crystal & space group & theory & result \\
\hline
lepidocrocite (FeHO$_2$) & Cmc2$_1$, #36 & r2SCAN+U+rVV10 and HSE06 & maximum e$_{33}$ over all directions 1.00 C/m²; maximum longitudinal piezoelectric strain coefficient 6.5 pC/N; max. piezo charge constant d (shear mode) 10.7 pC/N; absolute hydrostatic piezoelectric constant d$_h$ 6.6 pC/N; longitudinal g$_{max}$ 61.2 mV m/N; maximum thickness-mode electromechanical coupling coefficient k_t² 5.3 % \\
Cu$_6$S$_8$WZr & F-43m, #216 & r²SCAN & maximum e$_{33}$ over all directions 0.14 C/m²; maximum longitudinal piezoelectric strain coefficient 3.6 pC/N; max. piezo charge constant d (shear mode) 6.3 pC/N; absolute hydrostatic piezoelectric constant d$_h$ 0.0 pC/N; longitudinal g$_{max}$ 61.1 mV m/N; maximum thickness-mode electromechanical coupling coefficient k_t² 0.5 % \\
Cu$_3$STe$_3$V & R3m, #160 & r²SCAN & maximum e$_{33}$ over all directions 0.21 C/m²; maximum longitudinal piezoelectric strain coefficient 4.6 pC/N; max. piezo charge constant d (shear mode) 6.6 pC/N; absolute hydrostatic piezoelectric constant d$_h$ 1.5 pC/N; longitudinal g$_{max}$ 53.3 mV m/N; maximum thickness-mode electromechanical coupling coefficient k_t² 0.9 % \\
ferroelectric LiO$_3$Ta & - & r²SCAN & maximum e$_{33}$ over all directions 3.78 C/m²; maximum longitudinal piezoelectric strain coefficient 17.6 pC/N; max. piezo charge constant d (shear mode) 35.3 pC/N; absolute hydrostatic piezoelectric constant d$_h$ 3.2 pC/N; longitudinal g$_{max}$ 41.1 mV m/N; maximum thickness-mode electromechanical coupling coefficient k_t² 14.3 % \\
Al$_2$GaSb$_3$ & Cc, #9 & r2SCAN+rVV10 and r2SCAN & maximum e$_{33}$ over all directions 0.15 C/m²; maximum longitudinal piezoelectric strain coefficient 1.7 pC/N; max. piezo charge constant d (shear mode) 3.0 pC/N; absolute hydrostatic piezoelectric constant d$_h$ 0.0 pC/N; longitudinal g$_{max}$ 15.4 mV m/N; maximum thickness-mode electromechanical coupling coefficient k_t² 0.2 % \\
O$_{15}$S$_2$Sb$_6$ & Ccc2, #37 & r²SCAN & maximum e$_{33}$ over all directions 1.54 C/m²; maximum longitudinal piezoelectric strain coefficient 20.6 pC/N; max. piezo charge constant d (shear mode) 28.6 pC/N; absolute hydrostatic piezoelectric constant d$_h$ 24.2 pC/N; longitudinal g$_{max}$ 85.7 mV m/N; maximum thickness-mode electromechanical coupling coefficient k_t² 14.3 % \\
Hg3BeS4 & I-42m & r²SCAN & maximum e$_{33}$ over all directions 0.64 C/m²; maximum longitudinal piezoelectric strain coefficient 11.0 pC/N; max. piezo charge constant d (shear mode) 24.9 pC/N; absolute hydrostatic piezoelectric constant d$_h$ 0.0 pC/N; longitudinal g$_{max}$ 59.6 mV m/N; maximum thickness-mode electromechanical coupling coefficient k_t² 2.2 % \\
Na$_3$O$_3$SV & R3c, #161 & r²SCAN & maximum e$_{33}$ over all directions 0.13 C/m²; maximum longitudinal piezoelectric strain coefficient 2.9 pC/N; max. piezo charge constant d (shear mode) 5.0 pC/N; absolute hydrostatic piezoelectric constant d$_h$ 0.8 pC/N; longitudinal g$_{max}$ 47.7 mV m/N; maximum thickness-mode electromechanical coupling coefficient k_t² 0.4 % \\
AsPSiZn & Cc, #9 & r²SCAN & maximum e$_{33}$ over all directions 0.14 C/m²; maximum longitudinal piezoelectric strain coefficient 0.9 pC/N; max. piezo charge constant d (shear mode) 1.9 pC/N; absolute hydrostatic piezoelectric constant d$_h$ 0.4 pC/N; longitudinal g$_{max}$ 8.9 mV m/N; maximum thickness-mode electromechanical coupling coefficient k_t² 0.1 % \\
Ba$_7$Nb$_3$O$_{15}$ & P1, #1 & r2SCAN and HSE06 & maximum e$_{33}$ over all directions 0.24 C/m²; absolute hydrostatic piezoelectric constant d$_h$ 1.6 pC/N; longitudinal g$_{max}$ 35.0 mV m/N; maximum thickness-mode electromechanical coupling coefficient k_t² 0.2 %; maximum e$_{31}$,f of a clamped film 0.49 C/m²; largest energy harvesting figure of merit e$_{31}$,f²/ε 1.1 GPa \\
BaBeFO$_4$P & Cc, #9 & r²SCAN & maximum e$_{33}$ over all directions 0.62 C/m²; maximum longitudinal piezoelectric strain coefficient 4.2 pC/N; max. piezo charge constant d (shear mode) 5.5 pC/N; absolute hydrostatic piezoelectric constant d$_h$ 5.7 pC/N; longitudinal g$_{max}$ 51.3 mV m/N; maximum thickness-mode electromechanical coupling coefficient k_t² 3.6 % \\
Ag$_3$S$_2$Se$_2$Ta & Cmm2, #35 & r2SCAN+rVV10 and r2SCAN & maximum e$_{33}$ over all directions 0.06 C/m²; maximum longitudinal piezoelectric strain coefficient 4.2 pC/N; max. piezo charge constant d (shear mode) 7.9 pC/N; absolute hydrostatic piezoelectric constant d$_h$ 0.1 pC/N; longitudinal g$_{max}$ 89.4 mV m/N; maximum thickness-mode electromechanical coupling coefficient k_t² 0.2 % \\
β-AgO$_3$V & Cm, #8 & r²SCAN & maximum e$_{33}$ over all directions 0.24 C/m²; absolute hydrostatic piezoelectric constant d$_h$ 0.7 pC/N; maximum thickness-mode electromechanical coupling coefficient k_t² 0.2 % \\
CdZnTe2 & Cm & r2SCAN+rVV10 and r2SCAN & maximum e$_{33}$ over all directions 0.05 C/m²; maximum longitudinal piezoelectric strain coefficient 0.9 pC/N; max. piezo charge constant d (shear mode) 1.7 pC/N; absolute hydrostatic piezoelectric constant d$_h$ 0.2 pC/N; longitudinal g$_{max}$ 10.0 mV m/N; maximum thickness-mode electromechanical coupling coefficient k_t² 0.0 % \\
CsVO2(SeO3) & P21 & r²SCAN & maximum e$_{33}$ over all directions 0.10 C/m²; absolute hydrostatic piezoelectric constant d$_h$ 0.6 pC/N; maximum thickness-mode electromechanical coupling coefficient k_t² 0.3 %; largest thickness-shear coupling k² 0.5 %; maximum e$_{31}$,f of a clamped film 0.13 C/m²; largest energy harvesting figure of merit e$_{31}$,f²/ε 0.24 GPa \\
Ba5Re3O15Br & P63cm & r²SCAN & maximum e$_{33}$ over all directions 0.47 C/m²; maximum longitudinal piezoelectric strain coefficient 7.8 pC/N; max. piezo charge constant d (shear mode) 10.4 pC/N; absolute hydrostatic piezoelectric constant d$_h$ 2.2 pC/N; longitudinal g$_{max}$ 82.4 mV m/N; maximum thickness-mode electromechanical coupling coefficient k_t² 2.6 % \\